{"formula": "ordered Zr0.5Ti0.5Ni", "sg": "R-3m", "xc": "r²SCAN", "reflectance trough wavelength [nm]": 420, "reflectance at the dip minimum [%]": 45}
{"formula": "BaIn4Sn2", "sg": "Cmmm", "xc": "r²SCAN", "reflectance trough wavelength [nm]": 440, "reflectance at the dip minimum [%]": 64}
{"formula": "Ta3RuRh2", "sg": "P4/mmm", "xc": "r²SCAN", "reflectance trough wavelength [nm]": 720, "reflectance at the dip minimum [%]": 51}
{"formula": "HfPtCu", "sg": "I4mm", "xc": "r²SCAN", "reflectance trough wavelength [nm]": 400, "reflectance at the dip minimum [%]": 40}
{"formula": "V2NiRh", "sg": "I4/mmm", "xc": "r²SCAN", "reflectance trough wavelength [nm]": 470, "reflectance at the dip minimum [%]": 61}
{"formula": "Cu3Au12In", "sg": "P4/mmm", "xc": "r²SCAN", "reflectance trough wavelength [nm]": 510, "reflectance at the dip minimum [%]": 45}
{"formula": "K4P3", "sg": "Cmcm", "xc": "r2SCAN+rVV10", "reflectance trough wavelength [nm]": 600, "reflectance at the dip minimum [%]": 12}
{"formula": "FeB4 (iron tetraboride)", "sg": "P63/mmc", "xc": "r²SCAN", "reflectance trough wavelength [nm]": 410, "reflectance at the dip minimum [%]": 31}
{"formula": "BaLaRh4", "sg": "F-43m", "xc": "r²SCAN", "reflectance trough wavelength [nm]": 450, "reflectance at the dip minimum [%]": 47}
{"formula": "ScPd", "sg": "Pm-3m", "xc": "r²SCAN", "reflectance trough wavelength [nm]": 440, "reflectance at the dip minimum [%]": 19}
{"formula": "La4SnSb2", "sg": "I-42d", "xc": "r2SCAN+rVV10", "reflectance trough wavelength [nm]": 650, "reflectance at the dip minimum [%]": 33}
{"formula": "Ti2WCu", "sg": "Fm-3m", "xc": "r²SCAN", "reflectance trough wavelength [nm]": 480, "reflectance at the dip minimum [%]": 51}